Relaxed structures from a DFT study of an O vacancy near the interface of orthorhombic Hf0.5Zr0.5O2(100) on amorphous Al2O3

They can include metastable forms and reference structures, such as a clean host or a free molecule. Learned potentials proposed many of the starting structures, and made any amorphous part.

A periodic cell (Al108Hf50O361Zr50), relaxed in HSE06:
569
Lattice="11.3553 11.343 0 -11.2586 11.343 0 0 0 24.4208" pbc="T T T"
O -7.689 8.174 0.12
O 3.619 8.175 0.116
O -3.763 8.665 0.101
O 7.54 8.672 0.103
O -6.825 10.78 0.096
O 4.481 10.779 0.092
O -5.051 12.943 0.097
O 6.255 12.939 0.101
O -4.146 15.31 0.059
O 7.159 15.307 0.065
O 1.385 3.394 0.165
O -2.675 6.1 0.171
O 1.434 14.734 0.171
O -6.555 15.838 0.23
O 4.75 15.834 0.231
O -2.627 17.447 0.173
O -1.231 10.07 0.391
O 10.076 10.074 0.393
O -0.17 6.455 0.514
O -9.501 10.992 0.521
O 1.804 10.989 0.52
O -2.286 13.529 0.487
O 9.008 13.523 0.474
O -0.121 17.801 0.521
Zr -4.898 11.115 0.945
Zr 6.409 11.111 0.944
Zr -2.438 4.248 1.149
Zr 4.147 6.384 1.054
Zr -9.349 12.984 1.132
Zr 1.959 12.979 1.134
Zr 4.195 17.725 1.054
Zr -0.206 8.309 1.225
Zr -2.389 15.593 1.151
Zr -0.158 19.656 1.23
Hf 1.078 5.064 1.416
Hf 1.126 16.407 1.42
Hf -3.752 7.21 1.503
Hf -8.063 9.734 1.461
Hf 3.244 9.733 1.458
Hf -1.392 11.961 1.55
Hf -5.72 14.389 1.465
Hf 5.587 14.386 1.466
Hf -3.703 18.556 1.504
Hf 9.913 11.962 1.55
O -7.483 13.174 1.804
O 3.824 13.172 1.805
O -3.155 10.961 1.96
O 8.152 10.961 1.962
O -0.658 4.047 2.075
O 1.534 8.611 2.071
O -0.611 15.395 2.079
O 1.58 19.959 2.079
O -5.382 6.19 2.239
O 5.927 6.189 2.236
O -1.858 7.926 2.418
O -1.809 19.271 2.424
O 0.412 1.147 2.489
O 2.796 5.649 2.52
O -6.224 10.222 2.464
O 5.082 10.221 2.462
O 0.461 12.491 2.489
O 2.844 16.994 2.524
O -3.954 14.762 2.565
O 7.352 14.761 2.567
O -7.456 8.01 2.738
O 3.852 8.008 2.734
O -5.208 12.568 2.708
O 6.098 12.566 2.71
O 1.624 3.407 2.787
O -2.942 5.671 2.796
O 1.671 14.752 2.793
O -2.892 17.017 2.799
O -0.759 10.3 2.874
O -0.712 21.645 2.878
O 0.379 6.418 3.093
O -4.21 8.553 3.097
O 7.098 8.554 3.098
O -8.661 10.954 3.117
O 2.645 10.955 3.112
O 0.428 17.761 3.101
O -1.864 13.126 3.207
O 9.441 13.127 3.204
O -6.379 15.302 3.214
O 4.927 15.301 3.216
Zr -2.517 9.659 3.704
Zr 8.79 9.659 3.708
Zr -6.915 11.981 3.724
Zr 4.39 11.983 3.724
Zr -0.161 2.894 3.778
Zr 2.109 7.434 3.784
Zr -0.114 14.24 3.779
Zr 2.158 18.777 3.789
Zr -4.719 5.134 3.862
Zr -4.669 16.477 3.862
Hf 3.072 4.089 4.113
Hf -1.423 6.373 4.074
Hf -5.98 8.653 4.087
Hf 5.326 8.654 4.085
Hf -10.505 10.899 4.103
Hf 0.8 10.901 4.099
Hf -3.7 13.191 4.077
Hf 7.606 13.191 4.078
Hf 3.12 15.435 4.117
Hf -1.375 17.717 4.08
O -3.571 11.124 4.632
O 7.735 11.124 4.633
O -8.066 13.372 4.631
O 3.239 13.374 4.631
O -1.287 4.345 4.669
O -5.852 6.623 4.71
O 5.454 6.622 4.705
O 0.956 8.868 4.651
O -1.24 15.69 4.671
O 1.004 20.209 4.66
O 0.154 1.287 5.124
O 2.417 5.832 5.12
O -2.086 8.107 5.085
O -6.611 10.395 5.116
O 4.695 10.395 5.113
O 0.202 12.633 5.124
O 2.464 17.177 5.127
O -2.038 19.452 5.094
O -4.318 14.884 5.184
O 6.989 14.884 5.186
O 1.32 3.55 5.41
O -3.205 5.834 5.381
O -7.746 8.128 5.387
O 3.561 8.128 5.38
O -0.92 10.375 5.447
O -5.444 12.643 5.376
O 5.861 12.644 5.377
O 1.368 14.897 5.416
O -3.157 17.179 5.382
O -0.87 21.716 5.453
O -0.172 6.582 5.806
O -4.671 8.868 5.796
O 6.633 8.867 5.798
O -9.208 11.098 5.832
O 2.099 11.102 5.826
O -2.408 13.383 5.824
O 8.9 13.381 5.824
O -6.906 15.649 5.838
O 4.4 15.652 5.841
O -0.127 17.926 5.818
Zr -2.558 4.088 6.412
Zr 4.228 6.368 6.404
Zr -0.299 8.636 6.403
Zr -4.795 10.903 6.389
Zr 6.511 10.904 6.39
Zr -9.306 13.132 6.406
Zr 1.998 13.135 6.405
Zr -2.51 15.433 6.413
Zr 4.276 17.713 6.411
Zr -0.25 19.979 6.411
Hf 0.962 5.148 6.722
Hf -3.543 7.426 6.713
Hf -8.048 9.702 6.746
Hf 3.257 9.703 6.737
Hf -1.28 11.965 6.726
Hf 10.028 11.963 6.729
Hf -5.765 14.22 6.744
Hf 5.543 14.224 6.745
Hf 1.011 16.493 6.732
Hf -3.493 18.77 6.717
O -0.728 3.998 7.31
O -5.228 6.275 7.261
O 6.079 6.275 7.255
O 1.531 8.604 7.301
O -2.994 10.839 7.318
O 8.313 10.835 7.319
O -7.477 13.069 7.304
O 3.827 13.077 7.302
O -0.68 15.344 7.311
O 1.577 19.951 7.317
O 0.456 1.119 7.733
O 2.729 5.674 7.703
O 0.502 12.467 7.73
O 2.778 17.022 7.713
O -1.782 7.961 7.759
O -6.257 10.213 7.793
O 5.046 10.214 7.788
O -3.997 14.764 7.757
O 7.311 14.763 7.76
O -1.733 19.306 7.777
O -2.858 5.679 7.989
O -7.41 7.965 8.008
O 3.892 7.963 7.997
O -0.665 10.212 8.04
O -5.117 12.504 8.042
O 6.187 12.506 8.038
O -2.807 17.025 7.99
O -0.619 21.555 8.05
O 1.609 3.396 8.054
O 1.656 14.746 8.062
O 0.383 6.307 8.445
O -4.135 8.53 8.449
O 7.171 8.528 8.453
O -8.614 10.816 8.503
O 2.688 10.825 8.49
O -1.851 13.128 8.483
O 9.456 13.124 8.481
O -6.355 15.332 8.485
O 4.951 15.336 8.49
O 0.43 17.649 8.466
Zr -0.194 2.864 9.05
Zr -4.678 5.164 9.015
Zr 2.12 7.389 9.003
Zr -6.865 11.924 9.049
Zr 4.43 11.934 9.039
Zr -4.633 16.503 9.007
Zr 2.173 18.735 9.018
Zr -2.46 9.717 9.084
Zr 8.844 9.718 9.09
Zr -0.148 14.216 9.053
Hf -10.477 10.805 9.31
Hf 0.826 10.822 9.299
Hf 3.103 4.002 9.363
Hf -1.419 6.396 9.352
Hf -5.915 8.579 9.407
Hf 5.381 8.578 9.397
Hf -3.649 13.196 9.422
Hf 7.657 13.2 9.416
Hf 3.151 15.356 9.373
Hf -1.374 17.745 9.364
O -5.922 6.542 9.833
O 5.376 6.538 9.82
O 0.945 8.817 9.924
O -8.053 13.312 9.938
O 3.246 13.319 9.942
O 0.983 20.15 9.95
O -1.215 4.375 10.005
O -3.581 11.177 9.982
O 7.711 11.177 9.968
O -1.175 15.724 10.007
O 2.451 5.734 10.232
O 2.502 17.086 10.246
O 0.2 1.188 10.305
O 0.252 12.545 10.298
O -4.226 14.936 10.345
O 7.086 14.94 10.345
O -1.998 8.122 10.415
O -3.23 5.889 10.546
O -6.553 10.336 10.509
O 4.731 10.341 10.493
O -3.197 17.226 10.534
O -1.97 19.467 10.451
O -0.99 10.441 10.636
O 10.315 10.429 10.65
O 1.316 3.478 10.717
O -7.774 8.067 10.667
O 3.527 8.064 10.659
O -5.513 12.693 10.722
O 5.782 12.702 10.715
O 1.36 14.834 10.729
O -4.513 8.902 11.005
O 6.759 8.899 11.002
O -0.178 6.62 11.174
O -9.185 10.927 11.196
O 2.11 10.934 11.192
O -2.358 13.376 11.165
O 8.954 13.378 11.156
O -6.897 15.578 11.228
O 4.417 15.587 11.232
O -0.158 17.971 11.216
Zr -9.373 12.903 11.527
Zr 1.921 12.911 11.531
Zr 4.085 6.274 11.624
Zr -0.244 8.762 11.649
Zr 4.153 17.629 11.642
Zr -2.675 4.165 11.653
Zr -4.788 10.862 11.706
Zr 6.482 10.876 11.679
Zr -2.632 15.507 11.654
Zr -0.203 20.105 11.687
Hf 0.793 5.055 11.881
Hf 0.84 16.406 11.903
Hf -3.415 18.743 11.945
Hf -3.427 7.42 11.965
Hf -7.912 9.542 12.126
Hf 3.378 9.545 12.111
Hf -1.25 11.963 12.182
Hf 10.075 11.973 12.166
Hf -5.928 14.077 12.23
Hf 5.373 14.086 12.235
O -5.395 6.843 12.341
O 5.886 6.814 12.328
O -0.848 4.13 12.665
O 2.343 5.93 12.727
O -2.864 10.689 12.713
O 8.406 10.713 12.659
O -0.813 15.474 12.667
O 2.399 17.279 12.734
O 1.502 8.54 12.791
O -7.839 13.322 12.758
O 3.457 13.333 12.763
O 1.553 19.892 12.808
O 0.396 1.658 12.917
O 0.435 12.995 12.93
O -4.153 14.733 12.967
O 7.156 14.726 12.965
O -2.985 5.71 13.099
O -1.624 8.089 13.128
O -0.189 10.36 13.114
O -2.947 17.071 13.082
O -0.138 21.719 13.133
O -6.097 9.794 13.181
O 5.182 9.819 13.171
O -5.151 12.258 13.215
O 6.149 12.26 13.209
O -1.575 19.527 13.269
O -7.481 7.701 13.421
O 3.81 7.704 13.426
O -3.913 8.265 13.83
O 7.329 8.263 13.781
O -1.865 1.974 13.896
O 1.378 3.869 13.931
Al -5.673 7.805 13.892
Al 5.6 7.762 13.891
O -8.426 10.448 13.908
O 2.862 10.443 13.9
O -1.827 13.326 13.912
O 1.411 15.232 13.912
Al -0.326 2.984 13.953
Al 8.564 9.52 13.964
Al -0.289 14.334 13.954
Al 2.106 7.161 14.051
Al -2.625 9.513 14.081
O 4.467 15.139 14.139
Al 2.174 18.498 14.065
Al 1.196 9.915 14.199
Al -8.371 14.217 14.205
Al 2.932 14.257 14.192
O -6.85 15.124 14.156
Al 1.262 21.252 14.213
Al -3.327 14.098 14.369
Al 7.983 14.069 14.357
O 0.316 6.376 14.473
O 0.373 17.752 14.512
Al -3.615 5.737 14.749
Al -1.125 7.36 14.74
Al -3.532 17.129 14.749
O -5.367 6.08 14.794
O 5.947 6.077 14.79
Al -4.84 11.684 14.844
Al 6.462 11.663 14.828
Al -0.974 18.866 14.925
Al 4.219 9.948 14.994
Al -7.084 9.956 15.02
Al 4.486 5.166 15.204
O 7.819 10.523 15.246
Al 4.537 16.511 15.209
O 1.587 8.427 15.291
O -3.512 10.559 15.269
O 1.73 19.764 15.301
O -3.199 4.134 15.415
Al 0.971 4.968 15.406
O 2.769 5.822 15.353
O -1.263 9.056 15.401
O -3.13 15.519 15.409
Al 1.016 16.325 15.414
O 2.824 17.146 15.36
O -6.032 8.525 15.494
O 5.275 8.52 15.482
O 7.083 13.129 15.486
O -4.243 13.17 15.496
O -8.936 13.354 15.52
O 2.388 13.442 15.548
O -0.495 3.873 15.592
O 0.778 10.974 15.643
O -0.439 15.216 15.6
O -2.382 6.605 15.732
O -10.549 10.904 15.668
O -2.331 18.029 15.747
O -6.218 11.323 15.812
O 5.089 11.305 15.801
O 3.249 9.934 16.519
O -8.047 9.956 16.546
Al -9.605 12.175 16.52
Al 1.712 12.241 16.51
Al -0.259 21.128 16.549
Al -0.284 9.96 16.593
Al -1.927 3.973 16.664
Al -1.873 15.333 16.666
Al 2.219 8.641 16.949
O 4.452 4.897 16.957
Al -5.179 8.148 17.002
Al 6.122 8.148 16.995
Al -3.087 10.303 16.965
Al 8.239 10.297 16.959
O 4.509 16.23 16.96
Al 2.301 19.988 16.978
O 1.176 5.232 17.224
Al -3.918 13.334 17.194
Al 7.4 13.321 17.183
O 1.23 16.579 17.235
O -2.204 2.304 17.27
O -3.441 8.628 17.328
O 7.858 8.635 17.331
O -2.167 13.672 17.278
O -4.648 6.46 17.431
O 9.853 10.844 17.419
O -1.483 10.899 17.449
O -4.605 17.809 17.432
Al 2.928 5.665 17.482
Al -6.945 11.017 17.503
Al 4.35 10.995 17.488
Al 2.986 17 17.488
Al -2.743 6.875 17.672
O 7.376 11.628 17.747
Al -2.693 18.232 17.684
O 0.487 1.369 17.759
O 3.093 7.383 17.776
O 0.724 9.164 17.814
O -3.94 11.643 17.762
O 0.528 12.722 17.758
O 3.17 18.717 17.79
O 0.814 20.494 17.847
O -5.945 9.422 17.937
O 5.345 9.413 17.928
O -8.453 11.981 17.867
O 2.845 11.972 17.852
O -4.797 14.578 17.884
O 6.52 14.568 17.864
Al -5.31 16.209 17.913
Al 6.006 16.197 17.911
O -2.311 5.072 17.987
O -2.263 16.429 17.987
Al -1.138 12.542 18.204
Al 10.18 12.5 18.188
O -0.972 7.146 18.262
O -0.917 18.489 18.286
Al 0.219 5.846 18.598
Al 0.278 17.192 18.61
O 5.122 11.649 18.989
O -6.181 11.66 19.005
Al -9.606 12.421 19.178
Al 1.699 12.418 19.176
O 3.109 5.342 19.303
Al 0.049 8.332 19.31
O 3.169 16.675 19.309
Al 0.118 19.674 19.325
O 1.217 6.992 19.492
Al 6.947 11.441 19.461
Al -4.362 11.451 19.476
O 1.28 18.326 19.511
Al -6.299 9.208 19.619
Al 4.998 9.21 19.613
O -3.317 6.8 19.725
O -5.392 16.284 19.678
O 5.925 16.27 19.677
O -3.272 18.153 19.725
O -1.117 2.082 19.758
O 1.675 2.833 19.756
O -0.454 4.718 19.77
Al 3.057 7.238 19.766
O 3.223 9.193 19.844
O -1.071 13.439 19.773
O 1.724 14.172 19.758
O -0.405 16.061 19.774
Al 3.119 18.575 19.773
O -6.302 7.47 19.878
O 4.993 7.474 19.873
O -8.072 9.192 19.855
Al -2.261 5.13 19.958
O -10.769 11.181 20
O 0.533 11.181 19.99
O -2.5 11.504 20.049
O 8.812 11.492 20.032
Al -2.211 16.481 19.958
O -1.469 8.897 20.143
O -1.408 20.238 20.154
O -3.178 3.689 20.319
Al 3.047 3.878 20.25
Al -4.988 6.449 20.349
Al 6.314 6.46 20.349
O -6.81 14.181 20.342
O 4.501 14.173 20.345
O -3.133 15.042 20.318
Al 3.1 15.214 20.255
Al 0.072 3.177 20.401
O -4.9 10.023 20.367
O 6.404 10.018 20.358
Al -6.811 12.425 20.449
Al 4.5 12.416 20.438
O -4.453 12.98 20.368
O 6.857 12.969 20.353
Al 0.126 14.527 20.412
O -8.487 11.88 20.516
O 2.821 11.874 20.504
Al -4.982 14.726 20.484
Al 6.331 14.716 20.493
Al -2.666 13.312 20.643
Al 8.647 13.301 20.631
Al -1.061 10.588 20.668
Al 10.252 10.587 20.669
Al -9.242 10.235 20.754
Al 2.059 10.233 20.751
O 0.829 8.933 20.977
O 0.889 20.275 20.988
Al -2.395 7.692 21.148
Al -2.344 19.04 21.15
O -1.979 5.987 21.567
O -1.931 17.336 21.568
O 3.04 7.168 21.812
O 3.098 18.506 21.818
O 2.504 4.292 21.941
O 2.552 15.632 21.944
O -3.561 8.707 22.037
O 7.747 8.714 22.037
O -6.258 11.645 21.975
O 5.05 11.64 21.966
O 0.203 2.752 22.117
O -4.881 6.25 22.087
Al -4.992 10.299 22.118
Al 6.319 10.297 22.111
O 0.252 14.096 22.125
O -4.832 17.603 22.086
O -5.023 14.873 22.294
O 6.293 14.86 22.3
Al 0.271 8.112 22.415
O -8.518 10.091 22.427
O 2.786 10.091 22.421
O -1.016 10.557 22.42
O 10.291 10.559 22.423
O -2.527 13.408 22.411
O 8.785 13.397 22.401
Al 0.319 19.457 22.422
O 0.47 6.354 22.45
O 0.519 17.699 22.456
O -6.005 8.889 22.568
O 5.301 8.891 22.563
Al 2.128 5.9 22.651
Al 2.177 17.242 22.652
Al -7.708 8.548 22.81
Al 3.598 8.55 22.807
Al 1.778 2.976 22.914
O -1.44 7.979 22.903
Al 1.827 14.318 22.92
O -1.392 19.325 22.909
Al -4.708 7.776 23.115
Al 6.599 7.782 23.116
Al -7.623 11.483 23.108
Al 3.687 11.482 23.103
Al -1.245 5.996 23.295
Al -1.197 17.343 23.298
Al -1.128 2.466 23.417
Al -2.464 9.573 23.411
Al 8.844 9.578 23.413
O -3.888 10.859 23.406
O 7.419 10.863 23.402
O -8.54 12.941 23.393
O 2.769 12.938 23.391
Al -3.965 13.847 23.403
Al -1.08 13.812 23.426
Al 7.358 13.836 23.416
Al -5.199 16.331 23.415
Al 6.108 16.322 23.416
O -1.272 4.219 23.782
O 0.808 8.936 23.84
Al 0.236 10.673 23.828
O -1.221 15.567 23.785
O 0.856 20.281 23.846
Al 0.285 22.019 23.83
O -0.177 1.095 24.239
O -0.129 12.434 24.238
O -5.382 6.683 24.34
O 5.925 6.687 24.34
O 2.427 5.828 24.378
O 2.474 17.168 24.381
